Computed values

Ti2FeIr in P4/mmm, #123, neutral vacancy on the Fe sublattice (VFe), 32-atom cell / optB88-vdW / near-Fermi-level density of states (DOS, window half-width ≈ 0.4 eV): 0.829 states/eV per atom / DOS spin polarization near E_F: 19.18 % / cell spin magnetic moment: 2.414 Bohr magnetons / largest single-site spin moment (m_max): 0.887 Bohr magnetons
Ta2RuN3 in P-62m, (10-10) surface, 8.9 Å film / WC / E_vac − E_F: 4.59 eV
Cs2TlSb(100) surface in Imm2, #44, 6.9 Å film / PET-MAD-S 1.6 (machine-learned potential) / specific surface energy: 0.32 J/m^2
YPd3Al2 in P63/mmc, #194 / r2SCAN meta-GGA / near-Fermi-level density of states (DOS, window half-width ≈ 0.4 eV): 0.417 states/eV per atom
L10 CoNi(110) surface, 5.1 Å film / PBEsol+SOC / specific surface energy: 2.84 J/m^2
CrAsSe in P213, #198 / HSE06 hybrid DFT / computed largest energy gap near the Fermi level: 1.511 eV / computed energy of the lowest unoccupied state relative to the highest occupied state: 1.511 eV / largest single-site spin moment (m_max): 3.179 Bohr magnetons
Al3N2As in P63mc, #186, Zn incorporated on the Al sublattice (ZnAl) (next to 4 N), 1 in 24 / HSE03 / near-Fermi-level density of states (DOS, window half-width ≈ 0.4 eV): 0.067 states/eV per atom
PdNiCuIn2 in P3m1, #156, neutral Cu on the Pd site (CuPd) (next to 3 Cu, 5 In and 3 Ni), 30-atom cell, from the pure elements / r2SCAN+rVV10 / energy of formation: 0.74 eV
GdRu2B2 in Fddd, (001) surface, 4.9 Å film / DFT (PBEsol) / net magnetization: 1.41 μB per atom
Bi2Sb4STe8 in Cm, #8 / r2SCAN+rVV10 / computed band gap: 0.30 eV
AuCu(110) surface in Pm-3m, #221, 10.8 Å film / DFT (PBEsol) / E_vac − E_F: 5.01 eV
LaZr2Ir2 in I4/mmm, #139 / BEEF-vdW (remark: doubtful: it includes the strain energy of another functional's geometry) / E_f: -0.77 eV atom⁻¹
La2Y3ScTe6 in P-1, #2, neutral Sc on the Y site (ScY) (site 2 of 2), 36-atom cell / HSE12s / near-Fermi-level density of states (DOS, window half-width ≈ 0.4 eV): 0.569 states/eV per atom
Ta2NbVO10 in Amm2, #38 / RS-DDH / computed largest energy gap near the Fermi level: 4.149 eV / computed energy of the lowest unoccupied state relative to the highest occupied state: 4.149 eV
MgYSc2Cu4 in R-3m, #166, neutral B at an interstitial site (B_i), 32-atom cell / DFT (PBEsol) / maximum displacement of a host atom from its unrelaxed position: 0.601 angstrom
K2CdSnS4 in I-42m, #121 / DFT (PBEsol) / C13: 8.65 GPa / C33: 86.95 GPa / C44: 9.26 GPa / polycrystalline Poisson's ratio ν (Hill average): 0.266 / polycrystalline longitudinal sound velocity: 3.486 km/s / S-wave velocity of the polycrystalline material: 1.968 km/s
CdZnSSe(100) surface in Pmn21, #31, 8.1 Å film / r2SCAN meta-GGA / ionisation energy: 6.23 eV
TiGeO4 in I-4m2, (100) surface, 3.7 Å film / rigid-ion Morse (force field) / specific surface energy: 1.65 J/m^2
Pt8Ni in I4/mmm, #139 / PBEsol+DMFT / largest lasting magnetic moment of any d shell in the paramagnetic regime: 0.566 Bohr magnetons / highest instantaneous on-site magnetic moment of the d electrons: 1.064 Bohr magnetons / effective mass enhancement: 1.304
Rh9Co2Zn in P4/mmm, #123, neutral O at an interstitial site (O_i), 48-atom cell / r2SCAN meta-GGA / maximum displacement of a host atom from its unrelaxed position: 0.206 angstrom
scheelite-type CaMoO4, Ir incorporated on the Ca sublattice (IrCa), 1 in 8 / HSE06 hybrid DFT / substitution energy: 10.11 eV
BaCoTaO5 in C2/c, #15 / HSE06 hybrid DFT / a: 6.957 angstrom / b-axis lattice constant: 9.556 angstrom / c lattice constant: 7.538 angstrom / mass density: 6.573 g/cm3 / average distance from each atom to its closest neighbor: 1.984 angstrom / conventional unit-cell parameter β: 112.8 °
Fe2Ga2S5, In substituting for Fe in a sheet, 1 in 8 / TM (remark: not the ground state; doubtful) / E_vac − E_F: 4.33 eV
MgY8S4(101) surface in I4/m, #87, 11.0 Å film / DFT (PBEsol) / near-Fermi-level density of states (DOS, window half-width ≈ 0.2 eV): 0.907 states/eV per atom
Mg4RhAg in P4/mmm, Zn substituting for Ag, 1 in 4 / MS-PBEl (remark: doubtful) / near-Fermi-level density of states (DOS, window half-width ≈ 0.4 eV): 0.309 states/eV per atom
Zn2SnGeS6 in R3 / HSE06+D3 / computed band gap: 2.00 eV
La2GaSb4 in P-4m2, #115 / r2SCAN meta-GGA / a: 4.421 angstrom / c lattice constant: 10.58 angstrom
MnAl in Pm-3m / LDA (VWN) / near-Fermi-level density of states (DOS, window half-width ≈ 0.2 eV): 1.187 states/eV per atom / average electron speed at the Fermi level: 2.249 10⁵ m/s / DOS spin polarization near E_F: -72.22 % / largest single-site spin moment (m_max): 1.944 Bohr magnetons [experiment: MnAl (τ, P4/mmm): ordered moment = 1.94 μB (for Mn)]
W2SSeTe2 in P3m1, #156, Cl incorporated on the S sublattice (ClS), 1 in 4 / SOGGA (remark: doubtful: it includes the strain energy of another functional's geometry) / substitution energy: 1.50 eV
LaTaN2O in Pmc21, #26, C incorporated on the N sublattice (CN) (4-fold site), 1 in 16 / GW (G0W0@r2SCAN) / computed energy of the lowest unoccupied state relative to the highest occupied state: 0.694 eV
FeIr2Pt(100) surface in I-4m2, #119, 5.7 Å film / BLYP / E_vac − E_F: 4.73 eV
FeNi14Si in P4/mmm, #123, neutral H at an interstitial site (H_i), 32-atom cell, from the pure elements / GAM (remark: doubtful: it includes the strain energy of another functional's geometry) / energy of formation: 0.12 eV